Computed values

When LuInTa2O8 (P2, no. 3) (biaxially strained by +3% in the (001) plane) is calculated with rSCAN, the effective mass of electrons is 2.03 m₀.
When Pb4S2SeTe (I-4m2) is calculated with r2SCAN, the effective mass of electrons is 0.17 m₀.
We ran PBEsol on CaCdF4 (P4/mmm, no. 123) (biaxially strained by +1.6% in the (100) plane) and found that its effective mass of electrons is 0.50 m₀.
We ran LDA on CaZn3O4 (Amm2, no. 38) (biaxially strained by +1% in the (010) plane) and found that its effective mass of electrons is 0.24 m₀.
We ran PBEsol+D3(BJ) on InAl3SbAs3 (Cm) and found that its effective mass of electrons is 0.10 m₀.
We ran PBEsol on ordered Hf0.2Zr0.8O2 (I4/mmm, no. 139) (biaxially strained by -0.75% in the (001) plane) and found that its effective mass of electrons is 0.75 m₀.
We ran rev-vdW-DF2 on ordered BaZr0.5Ti0.5O3 (Fm-3m, no. 225) (-1% uniaxial strain parallel to [110]) and found that its effective mass of electrons is 0.57 m₀.
We ran PBEsol on ScTaO4 (scandium tantalate) (I-4m2, no. 119) (+3% uniaxial strain parallel to [100]) and found that its effective mass of electrons is 0.47 m₀.
When ordered Ba0.5Sr0.5HfO3 (P4/mmm, no. 123) (+2% equibiaxial strain in (001), other strain components zero) is calculated with PBE, the effective mass of electrons is 0.50 m₀.
We ran PBE on ScGaAl4N6 (Cm, no. 8) and found that its effective mass of electrons is 0.31 m₀.
We ran PBE on ordered AlP0.5As0.25Sb0.25 (Pmm2, no. 25) (pressure: 3 GPa) and found that its effective mass of electrons is 0.27 m₀.
When NaCl-type silver chloride (biaxially strained by +2.4% in the (111) plane) is calculated with GFN1-xTB (tight binding), the effective mass of electrons is 0.74 m₀. In the lab, unstrained AgCl (Fm-3m) shows an electron mass of 0.43 m_e (polaron).
When HgZn2S3 (P3m1, no. 156) (biaxially strained by -1% in the (0001) plane) is calculated with PBEsol, the effective mass of electrons is 0.09 m₀.
When Sc2GeSiO7 (Cm) (+1.6% biaxial strain in the (010) plane) is calculated with PBEsol, the effective mass of electrons is 2.40 m₀.
When Zn2VAsO7 (C2/m, no. 12) (C2/m atomic arrangement with 100% mixed pairs) is calculated with r2SCAN, the effective mass of electrons is 2.77 m₀.
We ran mBJ on Ba2PbSn3O9 (P4/mmm, no. 123) and found that its effective mass of electrons is 0.29 m₀.
When ScGa2AlO6 (Cm) is calculated with PBEsol, the effective mass of electrons is 0.35 m₀.
When ordered ZnS0.5Se0.5 (P-4m2, no. 115) (+1.5% equibiaxial strain in (110), other strain components zero) is calculated with PBE+D3(BJ), the effective mass of electrons is 0.13 m₀.
When ordered Ga0.375Al0.625As (P3m1, no. 156) is calculated with r2SCAN, the effective mass of electrons is 0.14 m₀.
We ran PBE on ordered Zr0.25Ti0.75O2 (C222, no. 21) (+1% uniaxial strain parallel to [010]) and found that its effective mass of electrons is 0.70 m₀.
We ran WC on rhombohedral aluminum carbide (+3.6% equibiaxial strain in (11-20), other strain components zero) (remark: doubtful) and found that its effective mass of electrons is 0.32 m₀.
We ran r²SCAN+rVV10 on ordered Sc0.4In0.4Al0.2N (R3m, no. 160) and found that its effective mass of electrons is 0.45 m₀.
We ran LDA on SrAl2TiO6 (P4/mmm, no. 123) and found that its effective mass of electrons is 0.87 m₀.
We ran LDA on rock-salt RbBr (Fm-3m) (-1.5% biaxial strain in the (110) plane) and found that its effective mass of electrons is 0.33 m₀.
When ordered LiNb0.5Ta0.5O3 (R3, no. 146) is calculated with PBE (remark: doubtful), the effective mass of electrons is 2.70 m₀.
When ordered W0.5Mo0.5S2 (R3m, no. 160) (biaxially strained by -1.2% in the (0001) plane) is calculated with PBE+D3(BJ), the effective mass of electrons is 0.53 m₀.
We ran PBE on Ga3AlAs4 (Amm2) (at 2 GPa) and found that its effective mass of electrons is 0.04 m₀.
When Ga2BP3 (Imm2) (+1.5% biaxial strain in the (001) plane) is calculated with PBEsol, the effective mass of electrons is 0.33 m₀.
We ran PBEsol on BaSrZr2O6 (Amm2) (+0.5% biaxial strain in the (001) plane) and found that its effective mass of electrons is 0.51 m₀.
When SnGe2N4 (Imma) is calculated with PBEsol, the effective mass of electrons is 0.16 m₀.
We ran rev-vdW-DF2 on ordered Hf0.5Ti0.5O2 (P2_1/m, no. 11) (remark: doubtful) and found that its effective mass of electrons is 2.74 m₀.
When a sheet of SnGeTe2 (+4% biaxial strain in its plane) is calculated with LDA, the effective mass of electrons is 0.12 m₀.